Relaxed structures from a DFT study of these cases:
- an O vacancy with added F near the interface of HfO2 on Si(001)
- an O vacancy near the interface of HfO2 on Si(001)

They can include metastable forms and reference structures, such as a clean host or a free molecule. Learned potentials proposed many of the starting structures, and made any amorphous part.

A periodic cell (FH4Hf39O89Si104, charge -1), relaxed in r2SCAN:
237
Lattice="10.8885 0 0 0 10.8885 0 -0.3885 -0.5417 31.6355" pbc="T T T"
O 1.333 9.355 0.15
O 1.183 4.156 0.284
Si 7.643 8.398 0.387
Si 0.16 10.482 0.385
Si 5.382 10.741 0.434
Si 2.396 3.079 0.549
Si 10.858 5.199 0.643
Si 7.446 3.188 0.741
Si 5.83 4.983 0.712
Si 2.398 8.23 0.684
Si 1.224 1.319 1.676
Si 9.33 9.488 1.696
Si 6.541 1.354 1.864
Si 9.298 4.04 1.93
Si 3.973 4.117 1.923
Si 6.689 6.806 1.891
Si 3.931 9.521 1.87
Si 1.135 6.759 1.961
Si 8.016 -0.01 3.119
Si 10.717 2.611 3.147
Si 2.544 0.024 3.174
Si 5.274 8.136 3.225
Si 10.626 8.161 3.203
Si 5.211 2.674 3.29
Si 2.579 5.452 3.267
Si 8.039 5.483 3.298
Si 1.183 4.027 4.531
Si 1.15 9.533 4.524
Si 6.658 9.525 4.53
Si 3.862 1.329 4.63
Si 9.348 1.314 4.55
Si 6.617 4.077 4.583
Si 3.901 6.817 4.623
Si 9.372 6.817 4.656
Si 5.279 -0.032 5.921
Si 10.69 -0.028 5.932
Si 7.991 2.697 5.913
Si 10.745 5.409 5.931
Si 2.506 8.178 5.925
Si 2.511 2.706 5.959
Si 5.253 5.428 5.96
Si 7.975 8.178 5.952
Si 1.147 1.343 7.298
Si 6.624 1.34 7.297
Si 3.883 4.067 7.325
Si 9.353 4.062 7.272
Si 1.186 6.785 7.313
Si 6.617 6.807 7.297
Si 3.895 9.512 7.278
Si 9.337 9.515 7.325
Si 2.534 -0.012 8.626
Si 7.994 5.435 8.62
Si 7.971 -0.016 8.687
Si 5.256 2.694 8.67
Si 10.689 2.711 8.657
Si 2.534 5.432 8.7
Si 5.234 8.145 8.652
Si 10.693 8.139 8.673
Si 3.864 1.329 10.023
Si 9.336 1.367 10.031
Si 1.153 4.053 10.046
Si 6.637 4.094 9.987
Si 9.329 6.764 10.031
Si 1.194 9.517 9.997
Si 6.575 9.501 10.031
Si 3.911 6.793 10.053
Si 10.741 0.011 11.347
Si 5.201 -0.032 11.4
Si 2.518 2.688 11.407
Si 7.98 2.757 11.369
Si 5.278 5.405 11.389
Si 10.686 5.413 11.418
Si 7.915 8.094 11.368
Si 2.54 8.172 11.383
Si 9.327 9.509 12.578
Si 6.532 1.442 12.658
Si 3.915 4.038 12.741
Si 1.217 6.774 12.723
Si 1.176 1.337 12.815
Si 9.326 4.067 12.82
Si 6.59 6.736 12.821
Si 3.856 9.501 12.826
Si 7.957 0.053 13.808
Si 10.659 8.156 13.938
Si 2.612 5.414 14.099
Si 2.539 0.014 14.235
Si -0.144 2.747 14.188
Si 5.192 2.679 14.185
Si 7.937 5.369 14.233
Si 5.189 8.079 14.174
Si 6.641 9.62 15.159
Si 9.212 1.331 15.298
Si 9.422 6.788 15.391
Si 1.1 9.426 15.394
Si 1.312 4.094 15.538
Si 6.519 4.013 15.641
Si 3.856 1.384 15.698
Si 3.881 6.698 15.67
Si 8.081 8.362 16.43
Si 10.314 10.595 16.518
Si 1.946 7.639 16.643
Si 0.31 5.89 16.66
Si 5.511 0.019 16.758
Si 7.66 2.301 16.793
Si 2.681 2.938 17.179
Si 5.056 5.152 17.186
O 9.176 9.484 17.185
O 6.624 1.118 17.336
O 6.977 7.659 17.35
O 3.946 4 17.776
O 10.62 0.404 17.977
H 8.384 2.851 17.966
O 5.071 9.875 17.972
F 2.715 0.35 18.083
H 2.099 8.07 18.051
O -0.021 5.455 18.181
O 5.725 5.762 18.549
Hf 5.96 8.056 19.04
Hf 1.109 1.294 19.337
Hf 9.29 10.199 19.294
O 7.745 8.989 19.419
O 3.876 7.917 19.559
Hf 3.602 10.054 19.616
O -0.201 2.797 19.704
O 1.529 10.102 19.692
O 8.132 0.865 19.83
Hf 10.173 4.811 19.905
O 8.628 6.139 19.866
O 4.392 1.096 19.991
O 6.04 3.056 19.984
Hf 4.032 3.215 20.179
O 10.107 8.715 20.348
Hf 6.87 4.963 20.413
O 2.52 4.587 20.461
O 8.558 3.751 20.567
O 5.463 9.718 20.577
O 10.53 0.393 20.741
Hf 6.303 0.822 20.75
O 6.525 7.133 20.725
O 2.147 1.979 20.939
O 4.852 5.073 21.053
Hf 3.345 6.618 21.101
Hf 8.392 7.82 21.156
Hf 9.267 2.001 21.298
O 0.348 5.252 21.516
Hf 0.863 9.536 21.523
O 1.534 7.61 21.607
O 2.981 10.099 21.625
O 7.576 9.938 21.894
O 7.367 1.928 22.122
O 4.073 2.898 22.229
Hf 1.688 3.796 22.224
O 4.428 7.651 22.316
O 9.147 6.336 22.433
O -0.197 2.803 22.519
O 6.936 4.954 22.465
O 5.298 0.484 22.64
Hf 3.265 0.889 22.682
Hf 5.682 9.108 22.719
O 3.05 5.417 22.919
O 10.157 8.706 22.882
Hf 0.164 6.734 22.993
Hf 5.052 4.527 23.198
O 7.406 7.967 23.227
O 1.062 -0.289 23.309
O 9.23 0.757 23.402
O 2.048 2.237 23.609
Hf 8.609 9.746 23.706
Hf 6.836 1.498 24.032
O 0.875 5.023 24.042
Hf 7.842 6.01 24.006
Hf 0.224 1.467 24.062
O 6.096 3.268 24.34
O 1.653 7.713 24.349
O 3.333 -0.238 24.453
O 5.73 5.995 24.503
O 6.666 10.371 24.467
O 4.972 8.59 24.732
O 9.952 6.642 24.843
Hf 2.636 5.967 24.92
O 3.693 4.209 25.084
O 8.558 4.423 25.2
Hf 1.682 9.586 25.224
O 0.264 2.85 25.52
O 5.134 1.385 25.552
O 8.873 9.613 25.696
O 0.762 0.409 25.798
O 8.014 1.511 25.752
Hf 10.526 4.792 25.753
O 7.655 7.049 25.835
Hf 4.831 10.305 25.837
Hf 5.674 7.266 26.08
Hf 4.359 2.976 26.436
O 1.423 5.626 26.527
O 3.665 6.815 26.477
Hf 9.425 7.769 26.553
O 0.362 8.713 26.717
O 3.093 9.486 26.746
Hf 7.79 3.285 26.806
O 5.928 4.175 26.887
O 6.241 9.206 27.037
Hf 8.018 -0.13 27.282
Hf 0.476 1.821 27.344
O 9.77 3.372 27.337
O 2.493 2.692 27.358
O 9.907 5.988 27.503
O 4.508 0.353 27.903
O 9.831 0.483 27.853
O 7.109 1.708 28.002
Hf 2.315 6.645 28.086
O 6.11 6.736 28.105
O 8.906 8.886 28.207
O 1.445 0.214 28.546
O 7.827 4.332 28.722
O 3.664 5.286 28.679
Hf -0.058 9.713 28.672
Hf 3.138 9.923 28.732
O 4.73 2.956 28.778
Hf 5.855 4.889 28.864
Hf 10.067 4.615 29.005
O 1.667 8.45 28.97
O 0.512 2.969 29.093
O 6.957 -0.435 29.173
Hf 2.484 3.622 29.166
O 1.188 5.36 29.178
Hf 6.4 8.489 29.156
Hf 5.646 1.168 29.261
O 4.43 8.506 29.274
O 7.499 7.374 30.499
O 10.212 10.235 30.504
O 4.482 0.03 30.669
O 2.763 2.435 30.75
O 5.377 4.873 30.791
H 7.276 2.297 30.901
O 9.762 5.114 30.906
H 2.663 7.002 31.171
O 6.113 9.049 31.608

A periodic cell (FH4Hf39O89Si104, charge +1), relaxed in r2SCAN:
237
Lattice="10.8885 0 0 0 10.8885 0 -0.3885 -0.5417 31.6355" pbc="T T T"
O 1.315 9.331 0.145
O 1.195 4.133 0.251
Si 7.635 8.359 0.373
Si 0.157 10.471 0.401
Si 5.35 10.686 0.415
Si 2.408 3.057 0.526
Si 10.873 5.172 0.642
Si 7.438 3.161 0.717
Si 5.823 4.956 0.716
Si 2.381 8.202 0.67
Si 1.238 1.299 1.668
Si 9.319 9.46 1.679
Si 6.53 1.316 1.819
Si 9.302 4.005 1.903
Si 3.97 4.088 1.916
Si 6.692 6.775 1.886
Si 3.92 9.478 1.864
Si 1.139 6.729 1.959
Si 8.005 -0.039 3.093
Si 10.722 2.584 3.128
Si 2.548 -0.003 3.162
Si 5.276 8.105 3.213
Si 10.622 8.133 3.185
Si 5.214 2.636 3.264
Si 2.583 5.424 3.26
Si 8.05 5.448 3.277
Si 9.349 1.283 4.522
Si 1.185 3.997 4.513
Si 1.151 9.503 4.503
Si 6.66 9.497 4.51
Si 3.872 1.295 4.611
Si 6.625 4.041 4.554
Si 3.908 6.785 4.609
Si 9.379 6.783 4.637
Si 5.286 -0.062 5.902
Si 10.693 -0.057 5.905
Si 2.52 2.675 5.932
Si 8 2.667 5.888
Si 5.265 5.394 5.934
Si 10.754 5.379 5.911
Si 2.513 8.149 5.903
Si 7.981 8.147 5.925
Si 9.362 4.031 7.248
Si 1.157 1.312 7.268
Si 6.636 1.31 7.27
Si 3.894 4.033 7.293
Si 1.197 6.754 7.288
Si 6.628 6.775 7.27
Si 3.904 9.481 7.255
Si 9.345 9.483 7.295
Si 2.544 -0.041 8.597
Si 5.268 2.666 8.636
Si 10.705 2.681 8.627
Si 8.007 5.408 8.592
Si 5.249 8.115 8.623
Si 10.703 8.108 8.641
Si 7.982 -0.048 8.655
Si 2.55 5.398 8.666
Si 3.88 1.301 9.987
Si 9.355 1.331 9.992
Si 1.169 4.026 10.014
Si 6.649 4.063 9.951
Si 9.344 6.737 10.002
Si 3.929 6.755 10.015
Si 1.205 9.484 9.961
Si 6.594 9.469 10.002
Si 10.747 -0.031 11.313
Si 8.005 2.729 11.319
Si 2.555 8.134 11.334
Si 7.937 8.068 11.344
Si 5.218 -0.058 11.36
Si 2.535 2.657 11.369
Si 5.302 5.379 11.356
Si 10.708 5.39 11.384
Si 6.579 1.402 12.605
Si 9.345 9.475 12.57
Si 3.93 4.014 12.697
Si 1.227 6.764 12.692
Si 1.185 1.302 12.762
Si 9.341 4.042 12.769
Si 6.616 6.707 12.793
Si 3.876 9.455 12.765
Si 7.981 0.022 13.799
Si 10.679 8.13 13.943
Si 2.643 5.418 14.048
Si -0.154 2.694 14.125
Si 5.274 2.683 14.105
Si 5.211 8.06 14.129
Si 2.523 -0.066 14.156
Si 7.981 5.348 14.199
Si 6.678 9.566 15.143
Si 9.231 1.3 15.296
Si 1.261 4.109 15.431
Si 9.461 6.746 15.398
Si 1.111 9.399 15.419
Si 3.978 1.243 15.508
Si 6.578 3.999 15.61
Si 3.909 6.699 15.625
Si 8.107 8.315 16.431
Si 10.324 10.585 16.55
Si 5.566 -0.042 16.747
Si 2.926 2.988 16.654
Si 0.336 5.864 16.708
Si 1.984 7.606 16.651
Si 7.678 2.275 16.785
Si 5.103 5.167 17.104
O 9.172 9.47 17.197
O 6.64 1.081 17.334
O 6.983 7.605 17.333
O 3.957 3.955 17.528
O 10.59 0.409 18.018
F 2.178 2.259 18.019
H 8.379 2.821 17.974
O 5.007 9.864 17.954
H 2.17 8.027 18.058
O 0.001 5.403 18.219
O 5.666 5.721 18.54
Hf 5.963 7.975 19.021
Hf 9.206 10.213 19.288
O 7.701 8.979 19.391
Hf 0.922 1.349 19.536
O 1.684 10.292 19.534
O 3.909 7.894 19.584
O 10.586 2.859 19.744
Hf 3.694 10.008 19.698
O 8.583 6.153 19.84
O 8.106 0.902 19.893
O 4.352 1.093 19.862
Hf 10.126 4.876 19.968
O 6.032 3.027 20.052
Hf 4.03 3.198 20.334
O 10.11 8.768 20.313
O 2.534 4.57 20.479
Hf 6.861 4.959 20.478
O 5.492 9.734 20.619
O 8.537 3.792 20.696
O 6.519 7.123 20.738
O 10.51 0.401 20.786
Hf 6.262 0.869 20.772
O 2.137 2.018 20.991
O 4.855 5.062 21.114
Hf 3.359 6.625 21.152
Hf 8.376 7.862 21.177
Hf 9.193 2.021 21.409
O 0.374 5.3 21.53
Hf 0.88 9.565 21.492
O 1.545 7.651 21.585
O 2.965 10.082 21.623
O 7.637 9.909 21.873
O 7.303 1.932 22.194
O 4.103 2.862 22.302
Hf 1.667 3.841 22.285
O 4.434 7.682 22.342
O 9.16 6.375 22.409
O -0.208 2.838 22.536
O 6.939 4.947 22.522
O 5.245 0.453 22.639
Hf 3.201 0.843 22.784
Hf 5.71 9.127 22.776
O 3.051 5.437 22.943
O 10.222 8.764 22.866
Hf 0.177 6.78 23.013
O 1.109 -0.206 23.235
O 7.439 7.982 23.239
Hf 5.052 4.552 23.279
O 9.248 0.784 23.38
O 2.043 2.281 23.648
Hf 8.639 9.773 23.724
Hf 7.872 6.03 24.033
Hf 0.222 1.499 24.09
Hf 6.788 1.5 24.117
O 0.876 5.054 24.056
O 1.657 7.745 24.347
O 6.034 3.274 24.446
O 6.701 10.366 24.427
O 3.314 -0.246 24.506
O 5.76 6.023 24.524
O 9.954 6.674 24.84
O 4.987 8.614 24.765
Hf 2.636 6.009 24.967
O 3.697 4.26 25.109
O 8.573 4.439 25.219
Hf 1.667 9.577 25.301
O 0.283 2.878 25.539
O 5.131 1.347 25.587
O 8.889 9.633 25.706
O 0.735 0.412 25.783
O 8.02 1.524 25.758
Hf 10.541 4.818 25.781
O 7.676 7.072 25.844
Hf 4.792 10.287 25.925
Hf 5.7 7.279 26.117
Hf 4.409 3.008 26.435
O 3.684 6.856 26.491
O 1.434 5.684 26.556
Hf 9.432 7.786 26.588
O 0.371 8.72 26.738
Hf 7.819 3.302 26.85
O 3.064 9.507 26.8
O 5.965 4.209 26.908
O 6.246 9.214 27.057
Hf 8.034 -0.127 27.322
O 2.532 2.708 27.348
Hf 0.503 1.84 27.367
O 9.8 3.396 27.353
O 9.912 6.005 27.513
O 9.84 0.515 27.868
O 4.513 0.332 27.951
O 7.104 1.703 28.006
Hf 2.379 6.695 28.144
O 6.15 6.746 28.116
O 8.92 8.917 28.22
O 1.452 0.238 28.549
O 7.854 4.326 28.743
O 3.708 5.295 28.673
Hf -0.052 9.741 28.711
O 4.76 2.958 28.764
Hf 3.139 9.953 28.845
Hf 5.89 4.904 28.893
Hf 10.118 4.638 29.026
O 1.652 8.488 29.015
O 0.554 2.991 29.09
O 6.952 -0.437 29.2
Hf 2.53 3.635 29.164
O 1.231 5.387 29.185
O 4.365 8.413 29.205
Hf 6.358 8.487 29.197
Hf 5.662 1.176 29.292
O 7.486 7.339 30.478
O 10.214 10.262 30.522
O 4.415 -0.066 30.624
O 2.794 2.419 30.731
O 5.36 4.861 30.797
H 7.248 2.286 30.865
O 9.782 5.125 30.912
H 2.644 6.984 31.147
O 6.075 8.993 31.55

A periodic cell (FH4Hf39O89Si104, charge -1), relaxed in r2SCAN:
237
Lattice="10.8885 0 0 0 10.8885 0 -0.3885 -0.5417 31.6355" pbc="T T T"
O 1.378 9.432 0.127
O 1.206 4.21 0.271
Si 7.701 8.488 0.387
Si 0.176 10.523 0.372
Si 5.514 -0.007 0.472
Si 2.41 3.121 0.53
Si 10.87 5.245 0.618
Si 5.866 5.024 0.726
Si 2.449 8.31 0.664
Si 7.501 3.246 0.767
Si 1.236 1.372 1.664
Si 9.378 9.539 1.726
Si 3.994 9.612 1.831
Si 6.624 1.439 1.947
Si 3.999 4.15 1.912
Si 1.169 6.822 1.921
Si 6.719 6.877 1.874
Si 9.333 4.11 1.953
Si 8.074 0.041 3.163
Si 2.579 0.079 3.154
Si 10.747 2.667 3.155
Si 2.602 5.504 3.242
Si 5.302 8.206 3.209
Si 10.674 8.203 3.209
Si 5.237 2.739 3.317
Si 8.063 5.556 3.302
Si 1.213 4.084 4.529
Si 1.191 9.587 4.521
Si 6.684 9.575 4.54
Si 3.882 1.38 4.633
Si 9.393 1.373 4.578
Si 6.642 4.148 4.596
Si 3.925 6.873 4.602
Si 9.401 6.873 4.664
Si 5.296 0.015 5.927
Si 10.729 0.018 5.943
Si 8.012 2.752 5.923
Si 10.766 5.455 5.935
Si 2.534 8.223 5.924
Si 2.532 2.759 5.963
Si 5.269 5.491 5.963
Si 7.998 8.228 5.962
Si 1.173 1.394 7.309
Si 6.64 1.389 7.302
Si 3.902 4.119 7.327
Si 9.373 4.111 7.284
Si 1.206 6.832 7.315
Si 6.634 6.858 7.307
Si 3.914 9.556 7.286
Si 9.359 9.566 7.331
Si 2.551 0.032 8.635
Si 8.004 5.477 8.629
Si 7.985 0.028 8.694
Si 5.268 2.739 8.675
Si 10.703 2.751 8.668
Si 2.546 5.474 8.706
Si 5.249 8.19 8.665
Si 10.706 8.181 8.678
Si 3.878 1.372 10.033
Si 9.345 1.409 10.042
Si 6.645 4.133 9.997
Si 9.337 6.808 10.038
Si 6.587 9.547 10.044
Si 1.201 9.562 10.001
Si 1.164 4.094 10.057
Si 3.922 6.831 10.061
Si 5.21 0.012 11.415
Si 10.742 0.045 11.36
Si 2.526 2.723 11.419
Si 7.979 2.791 11.382
Si 5.282 5.436 11.402
Si 10.685 5.449 11.424
Si 7.917 8.129 11.382
Si 2.544 8.212 11.383
Si 9.322 9.545 12.595
Si 6.535 1.481 12.687
Si 1.218 6.814 12.716
Si 1.177 1.371 12.825
Si 3.922 4.067 12.762
Si 9.318 4.104 12.828
Si 6.59 6.765 12.838
Si 3.86 9.535 12.829
Si 7.947 0.078 13.839
Si 10.654 8.179 13.941
Si 2.604 5.454 14.091
Si 2.544 0.042 14.242
Si 5.194 2.713 14.227
Si -0.157 2.779 14.186
Si 5.176 8.104 14.182
Si 7.925 5.391 14.259
Si 6.617 9.64 15.185
Si 9.2 1.373 15.314
Si 9.416 6.815 15.4
Si 1.1 9.447 15.387
Si 1.297 4.135 15.513
Si 3.846 1.405 15.725
Si 6.509 4.051 15.707
Si 3.865 6.722 15.675
Si 8.07 8.382 16.438
Si 10.324 -0.255 16.501
Si 0.295 5.907 16.671
Si 1.931 7.661 16.651
Si 5.502 0.02 16.813
Si 7.649 2.318 16.836
Si 2.619 2.978 17.161
Si 5.002 5.187 17.235
O 9.173 9.522 17.172
O 6.632 1.111 17.366
O 7.001 7.681 17.399
O 3.878 4.038 17.765
O 10.663 0.411 17.973
H 8.405 2.84 18.001
H 2.101 8.1 18.054
O 5.082 9.868 18.053
O -0.046 5.431 18.185
F 2.905 0.536 18.323
O 5.611 5.88 18.605
Hf 5.937 8.005 19.075
Hf 9.32 10.187 19.247
Hf 1.134 1.301 19.365
O 7.711 9.033 19.46
O 3.825 7.856 19.599
O 6.047 3.318 19.671
Hf 3.603 10.017 19.698
O 1.553 10.06 19.655
O -0.187 2.791 19.777
O 8.56 6.14 19.818
O 8.165 0.835 19.869
Hf 10.119 4.779 19.892
O 10.146 8.666 20.212
O 4.605 0.992 20.254
Hf 4.194 3.148 20.288
O 2.599 4.475 20.461
Hf 6.863 4.967 20.482
O 8.539 3.734 20.643
O 10.555 0.357 20.736
O 5.399 9.493 20.656
Hf 6.453 0.405 20.891
O 2.272 1.954 20.905
O 6.518 7.189 20.91
Hf 3.255 6.473 21.049
Hf 8.489 7.795 21.14
O 4.877 5.019 21.186
Hf 9.237 1.962 21.334
O 0.379 5.187 21.45
Hf 0.846 9.475 21.486
O 1.498 7.536 21.572
O 2.908 10.106 21.673
O 7.612 9.809 21.904
O 7.269 1.828 22.125
Hf 1.643 3.684 22.177
O 4.376 2.712 22.329
O 9.124 6.215 22.37
O 4.23 7.471 22.389
O -0.208 2.742 22.543
O 6.944 4.796 22.553
Hf 5.675 8.702 22.645
O 10.058 8.564 22.682
O 5.443 0.068 22.823
Hf 3.468 0.798 22.752
O 3.024 5.215 22.913
Hf 0.147 6.63 22.971
O 9.223 0.701 23.284
Hf 5.064 4.438 23.314
O 7.492 7.937 23.34
O 0.817 10.35 23.396
O 2.055 2.057 23.507
Hf 8.705 9.683 23.68
O 0.837 4.928 23.993
Hf 7.84 5.966 24.001
Hf 0.225 1.358 24.058
Hf 6.823 1.482 24.091
O 1.605 7.585 24.313
O 3.218 10.431 24.394
O 5.71 6.017 24.46
O 6.255 3.274 24.671
O 5.13 8.603 24.678
O 9.932 6.611 24.801
Hf 2.625 5.854 24.895
O 6.868 -0.34 24.999
O 3.733 4.119 25.091
O 8.597 4.424 25.13
O 4.836 1.352 25.164
Hf 1.588 9.459 25.212
O 0.304 2.782 25.483
O 8.271 1.636 25.607
O 9.06 9.506 25.611
Hf 10.526 4.697 25.723
Hf 4.781 10.293 25.74
O 0.77 0.34 25.802
O 7.626 6.934 25.895
Hf 5.658 7.229 26.137
O 3.636 6.76 26.423
Hf 4.443 2.877 26.458
O 1.404 5.531 26.473
Hf 9.407 7.658 26.568
Hf 7.683 3.357 26.653
O 3.088 9.357 26.685
O 0.367 8.568 26.778
Hf 7.907 -0.114 26.924
O 5.821 4.356 26.889
O 6.173 9.162 27.023
Hf 0.419 1.773 27.314
O 2.504 2.689 27.326
O 9.707 3.318 27.27
O 6.627 1.716 27.399
O 9.894 5.895 27.47
O 9.737 0.437 27.742
O 4.341 0.424 27.768
Hf 2.208 6.602 28.038
O 8.806 8.819 28.149
O 6.056 6.819 28.189
O 1.357 0.175 28.505
Hf -0.193 9.721 28.634
Hf 3.045 9.863 28.602
O 7.757 4.247 28.657
O 3.596 5.342 28.725
O 4.703 3.005 28.769
O 7.018 -0.248 28.944
Hf 5.808 4.937 28.868
Hf 10.007 4.522 28.973
O 1.667 8.397 28.963
Hf 5.564 1.166 29.11
O 0.47 2.918 29.052
Hf 2.456 3.614 29.12
O 1.108 5.314 29.118
Hf 6.509 8.62 29.121
O 4.552 8.826 29.355
O 7.566 7.484 30.496
O 10.169 10.216 30.489
O 2.727 2.445 30.712
O 4.714 0.303 30.767
O 5.389 4.894 30.803
H 7.346 2.333 30.943
O 9.734 5.074 30.871
H 2.703 7.07 31.151
O 6.246 9.204 31.621

A periodic cell (FH4Hf39O89Si104, net moment 1 μB), relaxed in r2SCAN:
237
Lattice="10.8885 0 0 0 10.8885 0 -0.3885 -0.5417 31.6355" pbc="T T T"
O 1.331 9.36 0.154
O 1.18 4.158 0.287
Si 7.648 8.403 0.395
Si 0.156 10.485 0.385
Si 5.384 10.742 0.427
Si 2.393 3.082 0.549
Si 10.853 5.202 0.636
Si 7.442 3.193 0.739
Si 5.826 4.987 0.713
Si 2.397 8.233 0.68
Si 1.218 1.324 1.672
Si 9.329 9.496 1.701
Si 6.535 1.36 1.859
Si 9.292 4.048 1.926
Si 3.968 4.123 1.922
Si 6.684 6.812 1.891
Si 3.929 9.527 1.863
Si 1.129 6.765 1.953
Si 8.011 -0.001 3.116
Si 10.713 2.619 3.141
Si 2.541 0.03 3.166
Si 5.27 8.145 3.22
Si 10.624 8.167 3.2
Si 5.207 2.681 3.286
Si 2.573 5.461 3.261
Si 8.035 5.49 3.295
Si 9.342 1.326 4.543
Si 1.175 4.037 4.521
Si 1.146 9.543 4.516
Si 6.651 9.536 4.524
Si 3.856 1.337 4.622
Si 6.611 4.087 4.577
Si 3.893 6.828 4.614
Si 9.367 6.826 4.65
Si 5.272 -0.021 5.916
Si 10.684 -0.018 5.924
Si 2.504 2.717 5.95
Si 7.986 2.708 5.909
Si 10.739 5.418 5.924
Si 2.501 8.188 5.919
Si 7.969 8.189 5.945
Si 5.246 5.44 5.952
Si 1.139 1.357 7.286
Si 6.616 1.353 7.287
Si 3.874 4.08 7.311
Si 9.346 4.075 7.264
Si 1.178 6.797 7.302
Si 6.608 6.82 7.287
Si 3.887 9.525 7.27
Si 9.329 9.529 7.314
Si 2.525 0.003 8.619
Si 7.984 5.448 8.614
Si 5.228 8.16 8.646
Si 7.963 -0.002 8.682
Si 5.247 2.71 8.66
Si 10.682 2.724 8.651
Si 2.526 5.444 8.692
Si 10.685 8.152 8.664
Si 3.855 1.348 10.008
Si 9.326 1.383 10.021
Si 1.144 4.068 10.035
Si 6.623 4.108 9.975
Si 3.902 6.807 10.038
Si 9.318 6.782 10.017
Si 1.181 9.535 9.983
Si 6.567 9.519 10.022
Si 10.728 0.026 11.344
Si 5.194 -0.009 11.397
Si 2.511 2.702 11.404
Si 7.967 2.773 11.365
Si 5.267 5.421 11.385
Si 10.673 5.431 11.409
Si 7.905 8.112 11.367
Si 2.532 8.192 11.368
Si 9.314 9.525 12.574
Si 6.52 1.465 12.656
Si 3.908 4.051 12.732
Si 1.208 6.794 12.695
Si 1.165 1.353 12.802
Si 9.308 4.09 12.806
Si 6.582 6.753 12.812
Si 3.846 9.523 12.806
Si 7.945 0.07 13.829
Si 10.654 8.172 13.935
Si 2.597 5.44 14.083
Si 2.535 0.032 14.229
Si 5.192 2.709 14.204
Si -0.166 2.764 14.171
Si 7.918 5.385 14.241
Si 5.173 8.099 14.166
Si 6.612 9.636 15.158
Si 9.197 1.366 15.303
Si 9.416 6.801 15.375
Si 1.097 9.444 15.381
Si 1.291 4.111 15.49
Si 3.862 6.723 15.645
Si 3.841 1.409 15.683
Si 6.507 4.049 15.672
Si 8.081 8.389 16.444
Si 10.321 -0.258 16.507
Si 1.942 7.666 16.642
Si 0.307 5.906 16.668
Si 5.506 0.033 16.8
Si 7.654 2.334 16.822
Si 2.633 2.983 17.179
Si 5.01 5.203 17.195
O 9.178 9.513 17.162
O 6.628 1.13 17.329
O 6.998 7.686 17.37
O 3.885 4.056 17.721
O 10.653 0.413 17.967
H 8.401 2.863 17.986
H 2.118 8.094 18.047
O 5.081 9.892 18.015
F 2.81 0.47 18.218
O -0.01 5.437 18.174
O 5.623 5.886 18.545
Hf 5.943 8.036 19.07
Hf 9.319 10.201 19.274
Hf 1.119 1.303 19.374
O 7.725 9.049 19.435
O 3.846 7.911 19.581
O -0.188 2.807 19.732
O 6.052 3.309 19.69
Hf 3.605 10.048 19.677
O 1.541 10.082 19.681
O 8.17 0.871 19.83
O 8.642 6.163 19.834
Hf 10.171 4.813 19.914
O 4.558 1.059 20.108
Hf 4.159 3.207 20.233
O 10.127 8.703 20.294
Hf 6.89 4.999 20.438
O 2.581 4.533 20.462
O 8.572 3.77 20.621
O 5.426 9.58 20.646
O 10.545 0.388 20.742
Hf 6.412 0.533 20.823
O 6.553 7.145 20.76
O 2.214 1.941 20.939
O 4.883 5.07 21.123
Hf 3.331 6.567 21.105
Hf 8.444 7.822 21.164
Hf 9.253 2.002 21.316
O 0.389 5.235 21.497
Hf 0.857 9.514 21.52
O 1.534 7.591 21.608
O 2.957 10.095 21.653
O 7.576 9.904 21.903
O 7.315 1.883 22.086
Hf 1.696 3.759 22.21
O 4.204 2.833 22.259
O 9.157 6.293 22.407
O 4.394 7.581 22.358
O -0.181 2.775 22.523
O 6.96 4.92 22.496
O 5.339 0.345 22.708
Hf 3.339 0.867 22.695
O 10.109 8.658 22.802
Hf 5.679 8.98 22.784
O 3.049 5.35 22.923
Hf 0.171 6.703 22.994
Hf 5.085 4.498 23.248
O 0.993 -0.376 23.35
O 7.44 7.947 23.256
O 9.213 0.755 23.379
O 2.07 2.189 23.584
Hf 8.626 9.732 23.737
Hf 6.844 1.469 24.037
O 0.875 4.991 24.033
Hf 7.867 5.987 24.017
Hf 0.24 1.429 24.061
O 1.649 7.677 24.347
O 6.182 3.262 24.396
O 3.32 -0.272 24.461
O 5.751 5.989 24.517
O 6.735 10.347 24.547
O 4.985 8.572 24.749
O 9.958 6.625 24.832
Hf 2.642 5.935 24.92
O 3.722 4.179 25.093
O 8.583 4.41 25.195
Hf 1.68 9.552 25.239
O 5.121 1.369 25.512
O 0.286 2.819 25.514
O 8.052 1.496 25.738
Hf 10.542 4.756 25.749
O 8.958 9.589 25.694
O 0.772 0.382 25.81
Hf 4.832 10.294 25.847
O 7.67 7.03 25.852
Hf 5.69 7.242 26.113
Hf 4.366 2.946 26.46
O 1.434 5.593 26.52
O 3.67 6.794 26.47
Hf 9.446 7.732 26.568
O 0.393 8.659 26.745
Hf 7.784 3.271 26.777
O 3.108 9.462 26.758
O 5.922 4.17 26.895
O 6.25 9.184 27.043
Hf 8.026 -0.146 27.255
Hf 0.478 1.797 27.348
O 9.77 3.341 27.324
O 2.497 2.677 27.363
O 9.92 5.952 27.496
O 4.51 0.353 27.889
O 9.832 0.458 27.854
O 7.09 1.687 27.955
Hf 2.31 6.631 28.082
O 6.122 6.723 28.122
O 8.909 8.861 28.203
O 1.447 0.195 28.551
O 7.831 4.304 28.714
O 3.663 5.278 28.68
Hf -0.053 9.695 28.681
Hf 3.148 9.908 28.741
O 4.736 2.944 28.785
Hf 5.862 4.873 28.87
Hf 10.06 4.583 29
O 1.686 8.437 28.991
O 0.51 2.951 29.093
O 6.977 -0.436 29.165
Hf 2.481 3.615 29.168
O 1.184 5.346 29.171
Hf 6.427 8.486 29.162
Hf 5.658 1.155 29.25
O 4.459 8.512 29.282
O 7.517 7.375 30.512
O 10.203 10.228 30.504
O 4.487 0.028 30.661
O 2.761 2.435 30.755
O 5.375 4.874 30.794
H 7.271 2.305 30.899
O 9.756 5.105 30.897
H 2.662 7.002 31.169
O 6.123 9.056 31.612
